formula; space group; theory; remark; energy of mixing from CrGa4 and CrAl4 in the Im-3m structure [meV/atom]
CrAlGa₃; R3̄m; hybrid DFT (HSE06); doubtful: the cell and its end members may not have kept one structure; -7.476
CrAl₃Ga; R3̄m; WC; doubtful: it includes the strain energy of another functional's geometry; -8.079